Calculated properties

Crystal, Space group, Case, expt., Method, Remark, Electron affinity [eV]
theta-aluminum oxide(100) slab, -, slab thickness = 22.9 Å, Al2O3 (phase not stated): electron affinity = 1.92 eV, HSE06@PBE, -, 2.1
Mg2Cd2Se3Te, P3m1, "(11-20) surface, 11.0 Å film", -, HSE06@PBE, -, 3.9
Cd3SSe2(100) slab, I-4m2, slab thickness = 6.5 Å, -, revPBE, -, 3.9
MgPb2SeTe2(110) slab, I4mm, slab thickness = 9.4 Å, -, HSE06@PBE, -, 3.6
Hg2As3I(001) slab, C2/c, slab thickness = 4.2 Å, -, HSE, -, 3.5
hexagonal cadmium telluride(11-20) slab, -, slab thickness = 11.6 Å, "CdTe (cubic, F-43m): electron affinity = 4.28 eV", HSE06@PBE, -, 3.8
brizziite (sodium antimonate), -, "(11-20) surface plane, slab thickness = 8.0 Å", -, GGA-PBEsol, -, 4.9
PbGeSSe, Pmn21, "(100) surface, 10.2 Å film", -, revTPSS, -, 3.9
cubic potassium borohydride(110) slab, F-43m, slab thickness = 11.9 Å, -, r²SCAN, -, 0.7
SnHfSe4, C2/m, "2D sheet, number of layers: 1", -, HSE06@PBE, -, 4.9
ZrSe2 (zirconium diselenide), -, 2D sheet, -, HSE, -, 5.0
ordered Ga0.5Al0.5N(11-20) slab, P3m1, slab thickness = 9.4 Å, -, DFT-LDA, -, 3.8
Bi2Ni2TiMg(11-20) slab, R3m, slab thickness = 4.3 Å, -, GGA-PBEsol, -, 3.9
CuPt-ordered GaAlAs2, R3m, "(11-20) surface, 6.0 Å film", -, GGA-PBE, -, 4.9
Sn2AsBr, Pmn2_1, "2D sheet, 2 monolayers", -, HSE03, -, 4.6
wurtzite aluminum nitride(10-10) slab, -, slab thickness = 8.1 Å, AlN (P63mc): electron affinity = 1.9 eV, GGA-PBE, -, 3.1
PbS (lead(II) sulfide), P6_3mc, "(10-10) surface plane, slab thickness = 10.7 Å", PbS (Fm-3m): electron affinity = 4.6 eV (300 K), HSE, -, 3.9
TiSiC2, P3m1, "(11-20) surface, 8.1 Å film", -, GGA-PBEsol, -, 3.4
coloradoite (mercury telluride), -, "(110) surface plane, slab thickness = 13.8 Å", HgTe (F-43m): electron affinity = 5.5 eV, r²SCAN, -, 4.5
WMoS4, Cm, "sheet, 2 layers", -, HSE06@PBE, doubtful, 3.8
SnPbSe2(11-20) slab, R-3m, slab thickness = 4.3 Å, -, GGA-PBE, -, 3.2
Hg2MgS2Se(11-20) slab, P3m1, slab thickness = 8.4 Å, -, GGA-PBEsol, -, 4.5
Cu2InScO4, P-3m1, "(11-20) surface, 6.5 Å film", -, r²SCAN+D3(BJ), -, 3.7
ordered Sn0.5Ge0.5S, -, 2D sheet, -, GGA-PBEsol, -, 3.9